DFT results

Within r2SCAN+D3(BJ), AlB<sub>4</sub>N<sub>3</sub>As<sub>2</sub> [Cm, No. 8] (on the lattice of AlB4N3P2) is found to have a mean distance to the nearest neighbour of 1.562 Å and a mean distance from the As site to its first shell of neighbours of 1.895 Å.
ScInAl<sub>2</sub>N<sub>4</sub> [P3m1, No. 156] (at 1.5 GPa) was studied in r2SCAN, where its lowest optical phonon at the zone centre (negative if imaginary) equals 75.94 cm⁻¹, its mean electronic relative permittivity equals 5.410 and its long-wavelength refractive index (mean over directions) equals 2.326.
Within WC, NiCu<sub>2</sub> [I4/mmm, No. 139] is found to have a mean Fermi velocity of 4.664 10⁵ m/s.
Al<sub>5</sub>P<sub>3</sub>As<sub>2</sub> [R3m, No. 160] was studied in SevenNet-l3i5 (machine-learned potential), where its bulk modulus equals 79 GPa.
Within PET-OMat-S (machine-learned potential), VCuBr<sub>2</sub>F [P2/m, No. 10] (at 5 GPa) is found to have a volume of 19.4 Å³ per atom.
Within SevenNet-l3i5 (machine-learned potential), V<sub>3</sub>RuCN<sub>3</sub> [P3m1, No. 156] is found to have a volume of 9.5 Å³ per atom.
InAlAsSb [R3m, No. 160] (at 1 GPa) was studied in PBE, where its volume equals 29.1 Å³ per atom.
Pb2ZrTiO6 [Pmm2] was studied in MACE-MPA-0 (machine-learned potential), where its bulk modulus equals 64 GPa. Experiment gives PbZr0.5Ti0.5O3 (alloy) a bulk modulus of 76 GPa (ceramic, sample possibly porous).
Mn3Co2Ni [P4/mmm] (+1.6% biaxial strain in the (001) plane) was studied in PBE, where its volume equals 12.1 Å³ per atom.
GeSi<sub>4</sub>C<sub>4</sub>Sn [P3m1, No. 156] (+0.8% biaxial strain in the (11-20) plane) was studied in GFN1-xTB (tight binding), where its density of states within about 0.2 eV of the Fermi level equals 0.104 states/eV per atom, its energy relative to the unstrained cell equals 1.893 meV/atom and its mean in-plane stress, positive in tension equals 2.691 GPa.
Within r2SCAN, Se [C2/m, No. 12] (remark: doubtful) is found to have a density of states within about 0.2 eV of the Fermi level of 0.126 states/eV per atom.
GaP [R-3m, No. 166] (+1% biaxial strain in the (11-20) plane, other dimensions held) was studied in GFN1-xTB (tight binding), where its energy relative to the unstrained cell equals 2.303 meV/atom and its mean in-plane stress, positive in tension equals 1.518 GPa.
CoCu<sub>2</sub>Al [Immm, No. 71] (+0.75% biaxial strain in the (001) plane) was studied in PBEsol, where its density of states within about 0.2 eV of the Fermi level equals 0.683 states/eV per atom, its mean Fermi velocity equals 3.397 10⁵ m/s, its energy relative to the unstrained cell equals 1.378 meV/atom and its mean in-plane stress, positive in tension equals 2.689 GPa.
A sheet of TiSnSSe<sub>3</sub> was studied in PBEsol, where its density of states within about 0.2 eV of the Fermi level equals 0.198 states/eV per atom.
Within HSE03, CdO [Fm-3m, No. 225] is found to have a calculated band gap of 0.70 eV. Measurements on it find an optical gap of 2.5 eV (direct).
AgTe [F-43m, No. 216] (on the lattice of AgSe) was studied in PET-MAD-S 1.6 (machine-learned potential) (remark: without LO-TO splitting), where its highest zone-center phonon frequency equals 214 cm⁻¹.
GeSiO4 [P21/c] (-0.5% uniaxial strain along [100]) was studied in rigid-ion Morse (force field), where its energy relative to the unstrained cell equals 0.237 meV/atom and its uniaxial stress, positive in tension equals -1.813 GPa.
Within PBEsol, Ta3Nb5N8 [P3m1] (+0.5% uniaxial strain along [0001]) is found to have a density of states within about 0.4 eV of the Fermi level of 0.102 states/eV per atom, an energy relative to the unstrained cell of 0.588 meV/atom and a uniaxial stress, positive in tension of 3.825 GPa.
CdHgZnTe<sub>3</sub> [P3m1, No. 156] was studied in PBEsol, where its volume equals 32.0 Å³ per atom.
Y<sub>2</sub>MnVO<sub>6</sub> [P2<sub>1</sub>/c, No. 14] was studied in PBE+U, where its formation energy equals -3.16 eV per atom.
Ta6PtPd [P4/mmm] was studied in PBEsol (remark: doubtful: it includes the strain energy of another functional's geometry), where its formation energy equals -0.19 eV per atom.
LaFe<sub>2</sub>AsN [Cmcm, No. 63] (+2% biaxial strain in the (100) plane) was studied in PBEsol (remark: doubtful), where its energy relative to the unstrained cell equals 9.823 meV/atom.
FeAl<sub>2</sub>O<sub>4</sub> [Fd-3m, No. 227] (+1.5% biaxial strain in the (001) plane) was studied in PBEsol, where its density equals 4.252 g/cm³, its mean distance to the nearest neighbour equals 1.919 Å, its shortest distance from Fe to its first shell of neighbours equals 1.976 Å, its longest distance from Fe to its first shell of neighbours equals 1.976 Å and its strain normal to the (001) plane equals -1.851 %. When unstrained FeAl2O4 (hercynite, Fd-3m) is measured, the density is 4.3 g/cm³.
Within PBE, vacancy-ordered double perovskite Rb2TiCl6 [Fm-3m] is found to have a formation energy of -1.85 eV per atom. Experimentally, Rb2TiCl6 (Fm-3m) has a formation enthalpy of -1767 kJ/mol.